Computed values

Ni14PtCu (Amm2) / DFT (r2SCAN) / mean atoms-in-molecules (AIM) basin volume for Ni 10.7 Å^3 / mean atoms-in-molecules (AIM) basin volume for Pt 16.1 Å^3 / mean atoms-in-molecules (AIM) basin volume for Cu 10.2 Å^3
RuZr₆N₄ (Cmcm) / DFT (r2SCAN) / mean atoms-in-molecules (AIM) basin volume for Zr 13.2 Å^3 / mean atoms-in-molecules (AIM) basin volume for Ru 26.2 Å^3 / mean atoms-in-molecules (AIM) basin volume for N 12.9 Å^3
CuMnCaGe₂ (I-4m2) / DFT (r2SCAN) / mean atoms-in-molecules (AIM) basin volume for Ca 13.9 Å^3 / mean atoms-in-molecules (AIM) basin volume for Mn 14.3 Å^3 / mean atoms-in-molecules (AIM) basin volume for Cu 15.9 Å^3 / mean atoms-in-molecules (AIM) basin volume for Ge 23.5 Å^3
MnBaF₆ (R-3) / r²SCAN+U / mean atoms-in-molecules (AIM) basin volume for Ba 25.4 Å^3 / mean atoms-in-molecules (AIM) basin volume for Mn 6.1 Å^3 / mean atoms-in-molecules (AIM) basin volume for F 14.3 Å^3
C₁₃H₁₄F₃NO₃ (P2₁) / r²SCAN+rVV10 / mean atoms-in-molecules (AIM) basin volume for C 8.7 Å^3 / mean atoms-in-molecules (AIM) basin volume for H 6.1 Å^3 / mean atoms-in-molecules (AIM) basin volume for O 16.9 Å^3 / mean atoms-in-molecules (AIM) basin volume for N 12.4 Å^3 / mean atoms-in-molecules (AIM) basin volume for F 14.8 Å^3
AlLa₂P₃ (C2/c) / DFT (r2SCAN) / mean atoms-in-molecules (AIM) basin volume for La 22.5 Å^3 / mean atoms-in-molecules (AIM) basin volume for Al 6.0 Å^3 / mean atoms-in-molecules (AIM) basin volume for P 31.8 Å^3
PbBa₃Cl₈ (I4/mmm) / r²SCAN+rVV10 / mean atoms-in-molecules (AIM) basin volume for Ba 26.3 Å^3 / mean atoms-in-molecules (AIM) basin volume for Pb 24.1 Å^3 / mean atoms-in-molecules (AIM) basin volume for Cl 32.1 Å^3
AlAuY (P-6m2) / DFT (r2SCAN) / mean atoms-in-molecules (AIM) basin volume for Y 15.6 Å^3 / mean atoms-in-molecules (AIM) basin volume for Au 33.6 Å^3 / mean atoms-in-molecules (AIM) basin volume for Al 14.3 Å^3
Sr₂BaGe₄ (Immm) / DFT (r2SCAN) / mean atoms-in-molecules (AIM) basin volume for Ba 28.1 Å^3 / mean atoms-in-molecules (AIM) basin volume for Sr 21.6 Å^3 / mean atoms-in-molecules (AIM) basin volume for Ge 31.9 Å^3
ZnPtNi (Cm) / DFT (r2SCAN) / mean atoms-in-molecules (AIM) basin volume for Ni 11.0 Å^3 / mean atoms-in-molecules (AIM) basin volume for Pt 17.9 Å^3 / mean atoms-in-molecules (AIM) basin volume for Zn 10.2 Å^3
Rh2PtGa3 (P-3m1) / DFT (r2SCAN) / mean atoms-in-molecules (AIM) basin volume for Rh 16.3 Å^3 / mean atoms-in-molecules (AIM) basin volume for Pt 18.8 Å^3 / mean atoms-in-molecules (AIM) basin volume for Ga 10.8 Å^3
BiGaMg₂ (P4/mmm) / DFT (r2SCAN) / mean atoms-in-molecules (AIM) basin volume for Mg 8.2 Å^3 / mean atoms-in-molecules (AIM) basin volume for Ga 31.9 Å^3 / mean atoms-in-molecules (AIM) basin volume for Bi 43.5 Å^3
RuBaO₅ (R-3c) / DFT (r2SCAN) / mean atoms-in-molecules (AIM) basin volume for Ba 23.7 Å^3 / mean atoms-in-molecules (AIM) basin volume for Ru 10.0 Å^3 / mean atoms-in-molecules (AIM) basin volume for O 15.9 Å^3
PdCrHf₂ (P4/mmm) / DFT (r2SCAN) / mean atoms-in-molecules (AIM) basin volume for Hf 15.3 Å^3 / mean atoms-in-molecules (AIM) basin volume for Cr 17.3 Å^3 / mean atoms-in-molecules (AIM) basin volume for Pd 21.5 Å^3
Ir₄Ba₁₁O₂₄ (I4₁/a) / DFT (r2SCAN) / mean atoms-in-molecules (AIM) basin volume for Ba 22.9 Å^3 / mean atoms-in-molecules (AIM) basin volume for Ir 10.3 Å^3 / mean atoms-in-molecules (AIM) basin volume for O 14.0 Å^3
Rh₂₀Y₇B₁₄ (Fmmm) / DFT (r2SCAN) / mean atoms-in-molecules (AIM) basin volume for Y 14.2 Å^3 / mean atoms-in-molecules (AIM) basin volume for Rh 16.3 Å^3 / mean atoms-in-molecules (AIM) basin volume for B 8.2 Å^3